First-principles data

Formula; Symmetry; Method; Result
yttrium gold germanide (YAu2Ge2); I4/mmm; r2SCAN; "Ge 4p electron count per atom (filled states) 3.1; occupied Ge 4p band centre relative to EF -4.21 eV"
Mg2Pd3Sn; R-3m; r2SCAN; "Pd 4d electron count per atom (filled states) 9.5; occupied Pd 4d band centre relative to EF -3.06 eV; Sn 5s electron count per atom (filled states) 1.4; occupied Sn 5s band centre relative to EF -8.16 eV; Sn 5p electron count per atom (filled states) 3.2; occupied Sn 5p band centre relative to EF -3.58 eV"